First-principles data

Compound, Space group, Theory, Result
orthorhombic MgMnCl4, Fdd2, r2SCAN+U+rVV10, maximal altermagnetic spin-splitting energy 0.36 eV; mean altermagnetic spin-splitting energy ⟨ΔE⟩ 0.060 eV; energy of the lowest non-altermagnetic order relative to the lowest altermagnetic order 3.1 meV per magnetic atom
tetragonal Ni2GaOF5, I41md, r2SCAN+U, maximal altermagnetic spin-splitting energy 0.48 eV; mean altermagnetic spin-splitting energy ⟨ΔE⟩ 0.130 eV; energy of the lowest non-altermagnetic order relative to the lowest altermagnetic order 1.8 meV per magnetic atom
tetragonal V2SI2, I4mm, r2SCAN+rVV10, maximal altermagnetic spin-splitting energy 0.78 eV; mean altermagnetic spin-splitting energy ⟨ΔE⟩ 0.279 eV; energy of the lowest non-altermagnetic order relative to the lowest altermagnetic order 0.6 meV per magnetic atom
tetragonal CuFeBr4, P-42c, r2SCAN+U+rVV10, maximal altermagnetic spin-splitting energy 0.17 eV; mean altermagnetic spin-splitting energy ⟨ΔE⟩ 0.036 eV; energy of the lowest non-altermagnetic order relative to the lowest altermagnetic order 3.3 meV per magnetic atom
FeO(OH), Fdd2, r2SCAN+U, maximal altermagnetic spin-splitting energy 0.41 eV; mean altermagnetic spin-splitting energy ⟨ΔE⟩ 0.084 eV; energy of the lowest non-altermagnetic order relative to the lowest altermagnetic order 67.5 meV per magnetic atom
LiMnFeCl6, C2, r2SCAN+U, maximal altermagnetic spin-splitting energy 0.27 eV; mean altermagnetic spin-splitting energy ⟨ΔE⟩ 0.036 eV; energy of the lowest non-altermagnetic order relative to the lowest altermagnetic order 9.0 meV per magnetic atom
monoclinic Co2Ga2Se2S3, C2, r²SCAN, maximal altermagnetic spin-splitting energy 0.31 eV; mean altermagnetic spin-splitting energy ⟨ΔE⟩ 0.057 eV; energy of the lowest non-altermagnetic order relative to the lowest altermagnetic order 10.8 meV per magnetic atom
VBrF, I41md, r2SCAN+U, maximal altermagnetic spin-splitting energy 0.15 eV; mean altermagnetic spin-splitting energy ⟨ΔE⟩ 0.024 eV; energy of the lowest non-altermagnetic order relative to the lowest altermagnetic order 2.6 meV per magnetic atom
Mn2FeCl6, Pbcn, r2SCAN+U+rVV10, maximal altermagnetic spin-splitting energy 0.05 eV; mean altermagnetic spin-splitting energy ⟨ΔE⟩ 0.005 eV; energy of the lowest non-altermagnetic order relative to the lowest altermagnetic order 10.3 meV per magnetic atom
orthorhombic KMnCl3, Pnma, r2SCAN+U, maximal altermagnetic spin-splitting energy 0.02 eV; mean altermagnetic spin-splitting energy ⟨ΔE⟩ 0.002 eV; energy of the lowest non-altermagnetic order relative to the lowest altermagnetic order 0.0 meV per magnetic atom
rhombohedral LiOsO3, R-3c, r²SCAN, maximal altermagnetic spin-splitting energy 0.28 eV; mean altermagnetic spin-splitting energy ⟨ΔE⟩ 0.058 eV; energy of the lowest non-altermagnetic order relative to the lowest altermagnetic order 115.8 meV per magnetic atom
monoclinic BaCuF5, C2/c, r²SCAN, maximal altermagnetic spin-splitting energy 0.11 eV; mean altermagnetic spin-splitting energy ⟨ΔE⟩ 0.022 eV; energy of the lowest non-altermagnetic order relative to the lowest altermagnetic order 0.3 meV per magnetic atom
orthorhombic CuMn6AsTe5, Amm2, r²SCAN, maximal altermagnetic spin-splitting energy 0.84 eV; mean altermagnetic spin-splitting energy ⟨ΔE⟩ 0.193 eV; energy of the lowest non-altermagnetic order relative to the lowest altermagnetic order 22.1 meV per magnetic atom
orthorhombic GdFeO3, -, r2SCAN+U, maximal altermagnetic spin-splitting energy 0.09 eV; mean altermagnetic spin-splitting energy ⟨ΔE⟩ 0.014 eV; energy of the lowest non-altermagnetic order relative to the lowest altermagnetic order 0.4 meV per magnetic atom
hexagonal NaMnCl3, P6322, r2SCAN+U, maximal altermagnetic spin-splitting energy 0.23 eV; mean altermagnetic spin-splitting energy ⟨ΔE⟩ 0.033 eV; energy of the lowest non-altermagnetic order relative to the lowest altermagnetic order 6.4 meV per magnetic atom
tetragonal LiMn2AgAs2, P4222, r²SCAN, maximal altermagnetic spin-splitting energy 0.41 eV; mean altermagnetic spin-splitting energy ⟨ΔE⟩ 0.072 eV; energy of the lowest non-altermagnetic order relative to the lowest altermagnetic order 19.0 meV per magnetic atom
tetragonal BaLaCuO2(BO3), P4bm, r²SCAN, maximal altermagnetic spin-splitting energy 0.04 eV; mean altermagnetic spin-splitting energy ⟨ΔE⟩ 0.011 eV; energy of the lowest non-altermagnetic order relative to the lowest altermagnetic order 0.0 meV per magnetic atom
FeO, C2/c, r2SCAN+U, maximal altermagnetic spin-splitting energy 0.24 eV; mean altermagnetic spin-splitting energy ⟨ΔE⟩ 0.036 eV; energy of the lowest non-altermagnetic order relative to the lowest altermagnetic order 4.8 meV per magnetic atom
tetragonal LiPdF4, I41md, r²SCAN, maximal altermagnetic spin-splitting energy 0.19 eV; mean altermagnetic spin-splitting energy ⟨ΔE⟩ 0.022 eV; energy of the lowest non-altermagnetic order relative to the lowest altermagnetic order 1.1 meV per magnetic atom
monoclinic CrTiSiO5, C2/c, r2SCAN+U, maximal altermagnetic spin-splitting energy 0.51 eV; mean altermagnetic spin-splitting energy ⟨ΔE⟩ 0.175 eV
orthorhombic Ba2Ni2O5, Amm2, r2SCAN+U, maximal altermagnetic spin-splitting energy 0.08 eV; mean altermagnetic spin-splitting energy ⟨ΔE⟩ 0.012 eV; energy of the lowest non-altermagnetic order relative to the lowest altermagnetic order 0.5 meV per magnetic atom
rhombohedral LiMnF3, R3c, r2SCAN+U, maximal altermagnetic spin-splitting energy 0.04 eV; energy of the lowest non-altermagnetic order relative to the lowest altermagnetic order 4.9 meV per magnetic atom
KTiF3, Pnma, r2SCAN+U, maximal altermagnetic spin-splitting energy 0.02 eV; mean altermagnetic spin-splitting energy ⟨ΔE⟩ 0.003 eV; energy of the lowest non-altermagnetic order relative to the lowest altermagnetic order 1.1 meV per magnetic atom
orthorhombic MnFeRhCl6, P21212, r2SCAN+rVV10, maximal altermagnetic spin-splitting energy 0.35 eV; mean altermagnetic spin-splitting energy ⟨ΔE⟩ 0.066 eV; energy of the lowest non-altermagnetic order relative to the lowest altermagnetic order 2.7 meV per magnetic atom
orthorhombic LuFeO3, -, r2SCAN+U, maximal altermagnetic spin-splitting energy 0.16 eV; mean altermagnetic spin-splitting energy ⟨ΔE⟩ 0.024 eV; energy of the lowest non-altermagnetic order relative to the lowest altermagnetic order 25.7 meV per magnetic atom
orthorhombic Mn3HF5, Pmn21, r²SCAN, maximal altermagnetic spin-splitting energy 0.15 eV; mean altermagnetic spin-splitting energy ⟨ΔE⟩ 0.027 eV; energy of the lowest non-altermagnetic order relative to the lowest altermagnetic order 0.4 meV per magnetic atom
Cr2ClF5, I41md, r2SCAN+U, maximal altermagnetic spin-splitting energy 0.27 eV; mean altermagnetic spin-splitting energy ⟨ΔE⟩ 0.050 eV; energy of the lowest non-altermagnetic order relative to the lowest altermagnetic order 9.6 meV per magnetic atom
ramsdellite MnO2, Pnma, r2SCAN+U+rVV10, maximal altermagnetic spin-splitting energy 0.21 eV; mean altermagnetic spin-splitting energy ⟨ΔE⟩ 0.027 eV; energy of the lowest non-altermagnetic order relative to the lowest altermagnetic order 7.5 meV per magnetic atom
rhombohedral LiFeScS3, R3c, r2SCAN+rVV10, maximal altermagnetic spin-splitting energy 0.28 eV; energy of the lowest non-altermagnetic order relative to the lowest altermagnetic order 26.9 meV per magnetic atom
CrClF2, I41/amd, r2SCAN+U, maximal altermagnetic spin-splitting energy 0.31 eV; mean altermagnetic spin-splitting energy ⟨ΔE⟩ 0.074 eV; energy of the lowest non-altermagnetic order relative to the lowest altermagnetic order 9.7 meV per magnetic atom
rhombohedral KCuMn2F6, R32, r²SCAN, maximal altermagnetic spin-splitting energy 0.02 eV; energy of the lowest non-altermagnetic order relative to the lowest altermagnetic order 11.2 meV per magnetic atom
Fe6O(PO4)4(OH)2·H2O, C2, r2SCAN+U, maximal altermagnetic spin-splitting energy 0.50 eV; mean altermagnetic spin-splitting energy ⟨ΔE⟩ 0.167 eV; energy of the lowest non-altermagnetic order relative to the lowest altermagnetic order 2.3 meV per magnetic atom